Simulation summary

CaMg3C4O12 in R32, P substituting for O (site 2 of 3), 1 in 24 by SCAN+rVV10 => net spin moment of the cell 1 μB, largest spin moment on one atom 0.383 μB
ZrLi2Na2O4 in C2/m, neutral Li self-interstitial (Li_i), 27-site supercell by SCAN+rVV10 => net spin moment of the cell 1 μB, largest spin moment on one atom 0.041 μB